DFT results

Q: What does r2SCAN give for MgPd6As4 in P-6m2?
A: The mean Bader charge (Mg) is 1.63 e, the mean Bader charge (Pd) is -0.15 e and the mean Bader charge (As) is -0.18 e.

Q: What does r2SCAN give for LuRuB$_2$ in Pnma?
A: The mean Bader charge (Lu) is 1.64 e, the mean Bader charge (Ru) is -0.42 e and the mean Bader charge (B) is -0.61 e.

Task: estimate the r2SCAN+U result for orthorhombic YbCoO$_3$.
Answer: mean Bader charge (Yb) 2.18 e, mean Bader charge (Co) 1.52 e and mean Bader charge (O) -1.23 e

Task: estimate the r2SCAN result for CuAuGa in P4$_2$/mmc.
Answer: mean Bader charge (Cu) 0.10 e, mean Bader charge (Au) -0.63 e and mean Bader charge (Ga) 0.53 e

Q: What does r2SCAN+rVV10 give for K$_7$O$_2$I$_2$Br in I4/mmm?
A: The mean Bader charge (K) is 0.79 e, the mean Bader charge (O) is -1.52 e, the mean Bader charge (I) is -0.83 e and the mean Bader charge (Br) is -0.85 e.

Task: estimate the r2SCAN result for Zr$_6$RhCu$_5$ in Cmmm.
Answer: mean Bader charge (Zr) 1.33 e, mean Bader charge (Rh) -1.93 e and mean Bader charge (Cu) -1.21 e

Task: estimate the r2SCAN result for Y3Co2Ge4 in C2/m.
Answer: mean Bader charge (Y) 1.62 e, mean Bader charge (Co) -0.39 e and mean Bader charge (Ge) -1.02 e

Task: estimate the r2SCAN+rVV10 result for Tl$_3$Sc$_2$CrTe$_6$ in C2/m.
Answer: mean Bader charge (Tl) 0.48 e, mean Bader charge (Sc) 1.69 e, mean Bader charge (Cr) 1.06 e and mean Bader charge (Te) -0.98 e

Q: What does r2SCAN+rVV10 give for Ca$_2$EuSbBr$_3$ in P4/mmm?
A: The mean Bader charge (Ca) is 1.50 e, the mean Bader charge (Eu) is 1.43 e, the mean Bader charge (Sb) is -1.93 e and the mean Bader charge (Br) is -0.83 e.

Task: estimate the r2SCAN+U result for V(BF$_4$)$_2$ in C2/c.
Answer: mean Bader charge (V) 1.68 e, mean Bader charge (B) 2.52 e and mean Bader charge (F) -0.84 e

Task: estimate the r2SCAN result for Ti$_8$MoBi$_2$ in C2/m.
Answer: mean Bader charge (Ti) 0.65 e, mean Bader charge (Mo) -2.13 e and mean Bader charge (Bi) -1.54 e

Task: estimate the r2SCAN result for BaCo$_2$P$_2$ in P3$_2$21.
Answer: mean Bader charge (Ba) 1.24 e, mean Bader charge (Co) 0.10 e and mean Bader charge (P) -0.73 e

Task: estimate the r2SCAN result for Ca$_8$P$_5$Se in I-4.
Answer: mean Bader charge (Ca) 1.41 e, mean Bader charge (P) -1.95 e and mean Bader charge (Se) -1.52 e

Task: estimate the r2SCAN result for Ca$_2$La in Cmcm.
Answer: mean Bader charge (La) -1.04 e

Task: estimate the r2SCAN+rVV10 result for Rb$_2$Ca$_2$SbP in P4mm.
Answer: mean Bader charge (Rb) 0.73 e, mean Bader charge (Ca) 1.37 e, mean Bader charge (Sb) -2.07 e and mean Bader charge (P) -2.13 e

Task: estimate the r2SCAN result for Sr$_2$ZnSn$_3$ in P6$_3$/mmc.
Answer: mean Bader charge (Sr) 1.39 e, mean Bader charge (Zn) -0.23 e and mean Bader charge (Sn) -0.85 e

Q: What does r2SCAN give for CuAg$_{12}$Au$_3$ in P4/mmm?
A: The mean Bader charge (Cu) is 0.13 e, the mean Bader charge (Ag) is 0.08 e and the mean Bader charge (Au) is -0.36 e.

Task: estimate the r2SCAN+rVV10 result for RbI$_2$ in I4/mmm.
Answer: mean Bader charge (Rb) 0.83 e and mean Bader charge (I) -0.42 e

Task: estimate the r2SCAN result for Sc3Zn2Al in P4/mmm.
Answer: mean Bader charge (Sc) 1.39 e, mean Bader charge (Zn) -1.41 e and mean Bader charge (Al) -1.36 e

Q: What does r2SCAN+U give for Cr$_5$(PO$_4$)$_4$ in P-1?
A: The mean Bader charge (Cr) is 1.71 e, the mean Bader charge (P) is 3.88 e and the mean Bader charge (O) is -1.51 e.

Task: estimate the r2SCAN result for RbK₂RhH₆ in Fm3̄m, no. 225.
Answer: mean Bader charge (Rb) 0.77 e, mean Bader charge (K) 0.82 e, mean Bader charge (Rh) 0.15 e and mean Bader charge (H) -0.43 e

Q: What does r2SCAN give for Ag2GaAlO4 in P-3m1?
A: The mean Bader charge (Ag) is 0.52 e, the mean Bader charge (Ga) is 1.99 e, the mean Bader charge (Al) is 2.58 e and the mean Bader charge (O) is -1.40 e.

Q: What does r2SCAN give for Nb$_2$Ni$_3$Ir$_3$ in Pmmm?
A: The mean Bader charge (Nb) is 1.51 e, the mean Bader charge (Ni) is -0.13 e and the mean Bader charge (Ir) is -0.88 e.

Task: estimate the r2SCAN+rVV10 result for C$_8$H$_{24}$MnN$_2$Se$_{10}$Sn$_4$ in I-4.
Answer: mean Bader charge (N) -1.06 e, mean Bader charge (H) 0.08 e, mean Bader charge (Mn) 1.12 e, mean Bader charge (Sn) 1.27 e, mean Bader charge (C) 0.23 e and mean Bader charge (Se) -0.78 e